Calculated properties

We ran r2SCAN+rVV10 on monoclinic AsBa6Sb3 [P21/c] and found that its energy of formation is -1.25 eV/atom. We ran GW (G0W0@r2SCAN) on Li2TaNbO6 [R3] and found that its theoretical least direct gap is 5.55 eV, its quasiparticle weight at valence top is 0.75, its quasiparticle weight at conduction bottom is 0.79, its theoretical band gap with spin-orbit coupling is 5.42 eV and its theoretical least direct gap with spin-orbit coupling is 5.50 eV. When orthorhombic BaI3K [Cmcm] is calculated with r2SCAN+rVV10, the nearest neighbours (Ba–I) is 3.39 Å and the nearest neighbours (K–I) is 3.49 Å. We ran r²SCAN on Mg2IrGe2 [C2/m] and found that its elastic constant (C11) is 169 GPa, its elastic constant (C12) is 60.0 GPa, its elastic constant (C13) is 74.8 GPa, its elastic constant (C22) is 133 GPa, its elastic constant (C23) is 70.5 GPa and its elastic constant (C33) is 129 GPa. When Ba5Sc6O14 [Cmc21] is calculated with r²SCAN, the nearest neighbours (Sc–O) is 1.93 Å and the nearest neighbours (Ba–O) is 2.60 Å. When rhombohedral KNpTe2 [R-3m] is calculated with r2SCAN+rVV10 shifted to the HSE06 gap, the refractive index at 589 nm (across c) is 3.40 and the refractive index at 589 nm (along c) is 2.52. When monoclinic LiCm(CO3)2 [C2/c] is calculated with r2SCAN shifted to the HSE06 gap, the onset of direct absorption at 1 per μm is 6.80 eV, the theoretical onset above band gap is 0.59 eV, the onset of direct absorption at 10 per μm is 7.14 eV, the direct absorption at 589 nm is 0.00 per μm and the efficiency of an ideal solar cell 0.5 μm thick by direct absorption is 0.0 %. We ran r2SCAN shifted to the HSE06 gap on tetragonal I3NaO8 [P-4] and found that its refractive index at 589 nm (across c) is 2.11 and its refractive index at 589 nm (along c) is 1.92. When orthorhombic FLaS [Pnma] is calculated with r²SCAN, the mean Bader basin volume (La) is 20.6 Å³, the mean Bader basin volume (S) is 33.0 Å³ and the mean Bader basin volume (F) is 14.6 Å³. We ran r²SCAN on rhombohedral AgBaIn4Pd2 [R-3m] and found that its unscreened plasma energy of free electrons is 5.11 eV, its least unscreened plasma energy over polarisations is 2.79 eV, its lowest plasmon is 10.33 eV, its plasmonic quality −ε1/ε2 at 633 nm is 0.42, its sunlight absorbed by an opaque piece is 36 % and its daylight through a 10 nm film is 39 %. When Zr2Mn [P-3m1] is calculated with r²SCAN, the energy of formation is 0.08 eV/atom. We ran HSE on cubic Cl6Fr2NaU [Fm-3m] and found that its theoretical band gap is 2.85 eV.